First-principles data

Compound  System  Theory  Remark  out-of-plane IR intensity per cell [km/mol]
β-Si3N4(0001) with 6.0 NH2 and 6.0 NH per nm²  band of the less bonded N-H stretch of hydrogen-bonded NH2 bonded to Hf and Si (one mode per cell) at the reacting site after the step N-H* + HfCl4 → N-HfCl3* + HCl, 1.5 nm² cell  DFT-PBEsol  not checked against measurements; the product may have lower forms  0.0
amorphous SiO2 with 4.1 OH/nm²  band of the Si-O stretch of OH bonded to Si (mixed with the Si-O stretch of O bonded to Hf and Si; one mode per cell) at the reacting site before the step O-H* + (O)2HfCl2* → (O)3HfCl* + HCl (earlier: HfCl4 binds at O-H and loses Cl as HCl, then the grafted group loses Cl as HCl to another O-H), 1.5 nm² cell  rev-vdW-DF2  not checked against measurements; one small patch, and a learned potential made the glass  0.8
Si(110) covered with hydrogen except at the reacting site  band of the Si-H stretch of SiH bonded to three Si (4 modes per cell) at the reacting site after the step SnCl4(g) → SnCl3* + Cl* (at two bonded surface atoms (bare Si and bare Si)), 1.3 nm² cell  r²SCAN+rVV10  not checked against measurements; the product may have lower forms  13
uncovered (0001) face of ruthenium  band of the Mo-F stretch of F bonded to Mo and Ru (mixed with the skeletal bend at Mo bonded to five F and three Ru; skeletal bend at Ru bonded to F and 9 Ru; the lower in wavenumber of 2 such; one mode per cell) at the reacting site after the step MoF6 → MoF5* + F*, 1.0 nm² cell  DFT-PBEsol  not checked against measurements; the product may have lower forms  0.0
amorphous InGaZnO4 with 6.9 OH/nm²  band of the umbrella of CH3 bonded to C (one mode per cell) at the reacting site before the step O-H* + O-ZnEt* → (O)2Zn* + C2H6 (earlier: ZnEt2 binds at O-H and loses Et as C2H6), 1.2 nm² cell  r²SCAN+rVV10  not checked against measurements; one small patch, and a learned potential made the glass  2.4
hydroxylated m-HfO2(-111) surface (OH coverage: 2.3 nm⁻² terminal, 2.3 nm⁻² bridging)  band of the bend of OH bonded to Al and Hf (the higher in wavenumber of 2 such; one mode per cell) at the reacting site after the step O-H* + AlEt3 → O-AlEt2* + C2H6, 1.3 nm² cell  rev-vdW-DF2  not checked against measurements; the product may have lower forms  69